DFT results

When Sn2AgRh3 in P-3m1 is calculated with r2SCAN, the volumetric mass density is 11.12 g/cm^3, the decomposition energy (negative if stable) is 15 meV/atom, the cohesion energy is 4.62 eV per atom and the DOS(E_F) is 0.51 per eV per atom.
We ran r2SCAN+rVV10 on Y2BeTe4 in Pnma and found that its volumetric mass density is 5.15 g/cm^3, its decomposition energy (negative if stable) is 59 meV/atom and its cohesion energy is 4.50 eV per atom.
We ran r2SCAN on HfPbS3 in Pnma and found that its volumetric mass density is 6.59 g/cm^3, its decomposition energy (negative if stable) is -14 meV/atom and its cohesion energy is 4.97 eV per atom. As measured, it has a density of 6.84 g/cm³ (orthorhombic, X-ray density).
We ran r2SCAN on ZnCu2GeSe2S2 in Pmn21 and found that its volumetric mass density is 5.03 g/cm^3, its decomposition energy (negative if stable) is 7 meV/atom and its cohesion energy is 3.50 eV per atom.
When Al15Zr7HfSc17C32 in Cm is calculated with r2SCAN, the volumetric mass density is 4.40 g/cm^3, the decomposition energy (negative if stable) is 34 meV/atom, the cohesion energy is 6.38 eV per atom and the DOS(E_F) is 0.11 per eV per atom.
We ran r2SCAN on BiPb2KSe2S2 in R-3m and found that its volumetric mass density is 6.35 g/cm^3, its decomposition energy (negative if stable) is 6 meV/atom and its cohesion energy is 3.26 eV per atom.
We ran r2SCAN+rVV10 on Cu2FeI4 in I-4 and found that its volumetric mass density is 5.41 g/cm^3, its decomposition energy (negative if stable) is 47 meV/atom and its cohesion energy is 2.94 eV per atom.
We ran r2SCAN on CuAg24Sr7F48 in Pm and found that its volumetric mass density is 5.38 g/cm^3, its decomposition energy (negative if stable) is 62 meV/atom, its cohesion energy is 3.59 eV per atom and its DOS(E_F) is 0.11 per eV per atom.